r²SCAN run on Ga4Pt3TiY2 in #115 finished: average Bader charge of Y = 1.79 e, average Bader charge of Ti = 1.28 e, average Bader charge of Pt = -1.67 e, average Bader charge of Ga = 0.04 e
r²SCAN run on PdEuTeO6 in #149 finished: average Bader charge of Eu = 2.05 e, average Bader charge of Pd = 1.39 e, average Bader charge of Te = 3.39 e, average Bader charge of O = -1.14 e
r2SCAN+rVV10 run on NaBiI4O12 in #9 finished: average Bader charge of Na = 0.90 e, average Bader charge of Bi = 2.16 e, average Bader charge of I = 2.70 e, average Bader charge of O = -1.16 e
r2SCAN+U+rVV10 run on KMn2InBr6 in C2/c finished: average Bader charge of K = 0.85 e, average Bader charge of Mn = 1.32 e, average Bader charge of In = 0.74 e, average Bader charge of Br = -0.71 e
r²SCAN run on Rh8Ru in #139 finished: average Bader charge of Ru = 0.27 e, average Bader charge of Rh = -0.03 e
r2SCAN+U run on Pu2Br3F2 in #12 finished: average Bader charge of Pu = 1.89 e, average Bader charge of Br = -0.72 e, average Bader charge of F = -0.81 e
r²SCAN run on Pt5Sc in #189 finished: average Bader charge of Sc = 1.72 e, average Bader charge of Pt = -0.34 e
r2SCAN+U run on CeLi2CsBr6 in #148 finished: average Bader charge of Cs = 0.89 e, average Bader charge of Li = 0.92 e, average Bader charge of Ce = 2.00 e, average Bader charge of Br = -0.79 e
r2SCAN+rVV10 run on UO8P2 in #12 finished: average Bader charge of U = 3.17 e, average Bader charge of P = 3.89 e, average Bader charge of O = -1.37 e
r2SCAN+rVV10 run on MnSb4SeS6 in #12 finished: average Bader charge of Mn = 1.28 e, average Bader charge of Sb = 1.25 e, average Bader charge of Se = -0.78 e, average Bader charge of S = -0.92 e
r²SCAN run on AgNd3SiS7 in #173 finished: average Bader charge of Ag = 0.24 e, average Bader charge of Nd = 1.99 e, average Bader charge of Si = 2.71 e, average Bader charge of S = -1.27 e
r2SCAN+U run on NiAsO4·H2O in #15 finished: average Bader charge of Ni = 1.56 e, average Bader charge of H = 0.65 e, average Bader charge of As = 2.84 e, average Bader charge of O = -1.14 e
r2SCAN+rVV10 run on La6GeSb2S3 in #12 finished: average Bader charge of La = 1.60 e, average Bader charge of Ge = -1.87 e, average Bader charge of Sb = -1.63 e, average Bader charge of S = -1.48 e
r²SCAN run on Mg7Ni2Cu2 in C2/m finished: average Bader charge of Mg = 1.39 e, average Bader charge of Ni = -2.21 e, average Bader charge of Cu = -2.65 e
r²SCAN run on Ni3AgSb8 in R-3 finished: average Bader charge of Ni = -0.26 e, average Bader charge of Ag = -0.25 e, average Bader charge of Sb = 0.13 e
r2SCAN+rVV10 run on C6H4BCl3N2Se in #12 finished: average Bader charge of C = 0.17 e, average Bader charge of H = 0.09 e, average Bader charge of B = 2.13 e, average Bader charge of N = -1.31 e, average Bader charge of Se = 1.23 e, average Bader charge of Cl = -0.71 e
r2SCAN+rVV10 run on Sn3Bi2Te6 in #160 finished: average Bader charge of Bi = 0.70 e, average Bader charge of Sn = 0.61 e, average Bader charge of Te = -0.54 e
r2SCAN+U+rVV10 run on FeTl5Cl8 in #216 finished: average Bader charge of Tl = 0.73 e, average Bader charge of Fe = 1.61 e, average Bader charge of Cl = -0.66 e
r2SCAN+U run on Cu3Ra2O4Br2 in #139 finished: average Bader charge of Ra = 1.62 e, average Bader charge of Cu = 1.10 e, average Bader charge of O = -1.23 e, average Bader charge of Br = -0.81 e
r²SCAN run on Ga2Mg3Y2 in #12 finished: average Bader charge of Y = 1.48 e, average Bader charge of Mg = 0.66 e, average Bader charge of Ga = -2.47 e
r²SCAN run on Pb13Rh4La3 in #223 finished: average Bader charge of La = 1.48 e, average Bader charge of Rh = -0.74 e, average Bader charge of Pb = -0.12 e
r²SCAN run on ScBaS2F in #123 finished: average Bader charge of Ba = 1.53 e, average Bader charge of Sc = 2.00 e, average Bader charge of S = -1.35 e, average Bader charge of F = -0.82 e
r²SCAN run on Zr2Sc6La in #187 finished: average Bader charge of La = -0.09 e, average Bader charge of Sc = 0.48 e, average Bader charge of Zr = -1.21 e
r²SCAN run on beta-SnPdYb finished: average Bader charge of Yb = 1.41 e, average Bader charge of Pd = -1.15 e, average Bader charge of Sn = -0.26 e
r²SCAN run on PdTbAs in #62 finished: average Bader charge of Tb = 1.62 e, average Bader charge of Pd = -0.54 e, average Bader charge of As = -1.08 e
r²SCAN run on CoCu2Ba2O2S2 in #139 finished: average Bader charge of Ba = 1.46 e, average Bader charge of Cu = 0.45 e, average Bader charge of Co = 1.16 e, average Bader charge of O = -1.34 e, average Bader charge of S = -1.15 e
r²SCAN run on Pd2Ni2Zr2HfAs4 in #6 finished: average Bader charge of Hf = 1.63 e, average Bader charge of Zr = 1.67 e, average Bader charge of Ni = -0.14 e, average Bader charge of Pd = -0.50 e, average Bader charge of As = -0.92 e
r²SCAN run on Al3In2Au8 in #65 finished: average Bader charge of Au = -0.96 e, average Bader charge of In = 0.79 e, average Bader charge of Al = 2.04 e
r2SCAN+rVV10 run on BiThSb in #129 finished: average Bader charge of Th = 1.74 e, average Bader charge of Bi = -0.47 e, average Bader charge of Sb = -1.27 e
r²SCAN run on BaAu4 in I4/mmm finished: average Bader charge of Ba = 1.44 e, average Bader charge of Au = -0.36 e
r2SCAN+rVV10 run on RhLa6Br10 in #2 finished: average Bader charge of La = 1.65 e, average Bader charge of Rh = -2.50 e, average Bader charge of Br = -0.74 e
r²SCAN run on V3MnRu4 in Pmmm finished: average Bader charge of V = 1.14 e, average Bader charge of Mn = 0.66 e, average Bader charge of Ru = -1.02 e